First-principles data

Cmc21 WP2(010) on I-42m Ag2ZnSnS4(103) | r²SCAN+rVV10 (remark: this method failed a lab check: work of separation) | work of separation 0.94 J m⁻²
F-43m GaN(110) on Pbcn CaB2O4(101) | r²SCAN+rVV10 | work of separation 1.56 J m⁻² | d_min (film–substrate) 1.54 angstrom | interface dipole 0.63 eV
cubic AlP(110) on a tetragonal AgGaS2(101) substrate | r²SCAN+rVV10 | work of separation 0.89 J m⁻² | d_min (film–substrate) 2.15 angstrom | interface dipole -0.25 eV
hexagonal CrSb(0001) on a tetragonal HfO2(101) substrate | r²SCAN+rVV10 (remark: this method failed a lab check: work of separation) | work of separation 1.28 J m⁻²
monoclinic ZnV2O6(10-1) on a hexagonal CaAgAs(10-10) substrate | r²SCAN+rVV10 | work of separation 1.17 J m⁻² | d_min (film–substrate) 1.85 angstrom | interface dipole 1.93 eV
cubic SrF2(110) on a rhombohedral BaTiO3(11-20) substrate | r²SCAN+rVV10 | work of separation 0.89 J m⁻² | d_min (film–substrate) 2.40 angstrom | interface dipole -1.40 eV
cubic ScS(100) on an orthorhombic BaAu2P4(111) substrate | r²SCAN+rVV10 (remark: this method failed a lab check: work of separation) | work of separation 1.06 J m⁻²
orthorhombic KAs(001) on a cubic GaSb(110) substrate | r²SCAN+rVV10 | work of separation 0.37 J m⁻² | d_min (film–substrate) 3.39 angstrom | interface dipole -2.10 eV
C2/m CoGe(001) on Fm-3m HoTe(100) | r²SCAN+rVV10 | work of separation 2.47 J m⁻² | d_min (film–substrate) 2.49 angstrom | work function difference (CoGe minus HoTe) 0.88 eV
cubic Dy2O3(110) on a rhombohedral GeTe(11-20) substrate | r²SCAN+rVV10 | work of separation 0.84 J m⁻² | d_min (film–substrate) 1.85 angstrom | interface dipole -1.69 eV
interface between Pb(111) and Y2SiO5(001) | r²SCAN+rVV10 (remark: this method failed a lab check: a work of adhesion's change between two substrates) | work of separation 0.58 J m⁻² | work of adhesion Wad (at most 2γ_metal) 0.58 J m⁻² | contact angle θ 76 deg
Fm-3m PaN(110) on F-43m TiCoSb(110) | r²SCAN+rVV10 (remark: this method failed a lab check: work of separation) | work of separation 2.44 J m⁻²